YSiB (space group P-6m2) / r2SCAN meta-GGA / magnetic moment per atom 0.00 Bohr magnetons per atom
AuGeTe (space group P3m1) / phonons alone in r²SCAN, at 300 K / electron MFP at 300 K from r²SCAN 5.5 nm
Mn3Ni5 (space group Cmmm) / r²SCAN, from the Fermi surface / average plasma frequency 3.62 eV
Ti2CuSi4(010) surface (space group Cmcm) / r2SCAN meta-GGA / E_vac − EF 4.16 eV
chalcopyrite cadmium silicon arsenide (space group I-42d) / at 0 K, r²SCAN+rVV10 / largest clamped electro-optic coefficient 4.17 pm/V / clamped (n³r)_max 158.1 pm/V / maximum clamped n³r/ε (ε along the applied field) 11.64 pm/V
BeAl2S4 (space group I-4) / HSE06 hybrid DFT / heat of formation -1.20 eV/atom
Ca3IrSi3 (space group Cmcm) / r²SCAN, from the optical spectrum / plasma frequency of the conduction electrons 2.93 eV
high-temperature Ru2Ge3 / HSE06 hybrid DFT / minimum vertical separation between the two lowest conduction bands near the CBM (HSE06, up to 5 eV) 0.00 eV